| Compound | Symmetry | Method | Result |
|---|---|---|---|
| CeMg<sub>2</sub>Rh<sub>3</sub> | P-3m1 | DFT-r2SCAN | Ce 5d partial density of states at the Fermi level per eV per Ce atom 0.36; Ce 4f partial density of states at the Fermi level per eV per Ce atom 0.59; Rh 4d partial density of states at the Fermi level per eV per Rh atom 0.17 |
| C<sub>8</sub>H<sub>16</sub>FeN<sub>4</sub>Na<sub>2</sub>O<sub>4</sub>S<sub>2</sub> | P2<sub>1</sub>/c | r2SCAN+rVV10 | compression modulus 25 GPa |
| CeNi5Sn | P63/mmc | DFT-r2SCAN | Bader volume averaged over Ce sites 18.0 Å3; Bader volume averaged over Ni sites 12.6 Å3; Bader volume averaged over Sn sites 18.1 Å3 |
| Ca<sub>2</sub>MnCu<sub>3</sub>As<sub>4</sub> | P-4m2 | DFT-r2SCAN | Ca-site V<sub>zz</sub> 0.45 ×10²¹ V/m²; EFG asymmetry parameter η at the Ca site 0.30; size of the Ca NMR quadrupolar coupling C<sub>Q</sub> 0.441 MHz; highest-frequency Ca NQR line 0.094 MHz; Mn-site V<sub>zz</sub> -0.07 ×10²¹ V/m²; EFG asymmetry parameter η at the Mn site 0.00 |
| Na<sub>4</sub>PdGeO<sub>6</sub> | C2 | DFT-r2SCAN | formation enthalpy -1.58 eV/atom |
| Cs2LiGaP2 | Ibam | r2SCAN+rVV10 | P-site V<sub>zz</sub> -4.71 ×10²¹ V/m²; EFG asymmetry parameter η at the P site 0.33 |
| CuPdO<sub>2</sub> | Pmna | r2SCAN+U | cell volume per atom 11.6 A^3/atom |
| ScNb<sub>2</sub>Ge<sub>2</sub> | P4/mbm | DFT-r2SCAN | Bader volume averaged over Sc sites 11.2 Å3; Bader volume averaged over Nb sites 17.8 Å3; Bader volume averaged over Ge sites 19.9 Å3 |
| Mn3ZnC | Pm-3m | DFT-r2SCAN | CIELAB lightness L* 75; CIE a* -2; b* -4; chroma in the CIE L*a*b* colour space 5 |
| ScRhGa<sub>2</sub> | Cmcm | DFT-r2SCAN | stiffness matrix element C<sub>44</sub> 58.8 GPa; stiffness matrix element C<sub>55</sub> 75.8 GPa; stiffness matrix element C<sub>66</sub> 6.3 GPa |
| Ca<sub>8</sub>Pt<sub>2</sub>Zn | Cm | DFT-r2SCAN | calculated E<sub>gap</sub> 0.00 eV |
| MnGaIO<sub>6</sub> | P-31c | DFT-r2SCAN | valence-band separation E<sub>v1</sub> − E<sub>v2</sub> within the VBM spin channel 0.00 eV |
| TiFeCo2Ir2Ga2 | P-4m2 | DFT-r2SCAN | Bader volume averaged over Ti sites 8.8 Å3; Bader volume averaged over Fe sites 10.2 Å3; Bader volume averaged over Co sites 11.9 Å3; Bader volume averaged over Ir sites 20.0 Å3; Bader volume averaged over Ga sites 11.2 Å3 |
| Y3S4 | C2/m | DFT-r2SCAN | cell volume per atom 24.5 A^3/atom |
| Cs<sub>2</sub>AuCl | Cmcm | r2SCAN+rVV10 | cell volume per atom 40.2 A^3/atom |
| CsTlMnCl<sub>4</sub> | P2<sub>1</sub>/m | r2SCAN+U+rVV10 | Bader volume averaged over Cs sites 38.2 Å3; Bader volume averaged over Tl sites 30.5 Å3; Bader volume averaged over Mn sites 13.2 Å3; Bader volume averaged over Cl sites 33.1 Å3 |